DFT results

| Formula | Symmetry | Functional | Result |
|---|---|---|---|
| MnFePt6 | P4/mmm | r2SCAN | main component V_zz of the EFG tensor at Mn 0.02 ×10²¹ V/m²; main component V_zz of the EFG tensor at Fe 0.96 ×10²¹ V/m²; Fe quadrupolar asymmetry parameter η_Q 0.00 |
| K2NiC2O6 | R-3m | r2SCAN+U | cell volume per atom 12 Å³ per atom |
| Ag3PdSr | P2_1/m | r2SCAN | absorption cross section per unit volume of a small sphere in water from 400 to 700 nm 31 μm²/μm³; absorption cross section per unit volume of a small sphere in water from 700 to 1350 nm 4.9 μm²/μm³ |
| InAuAg | P4/nmm | r2SCAN | real relative permittivity (n² − k²) at 633 nm -17; Im(ε) at 633 nm 9.9 |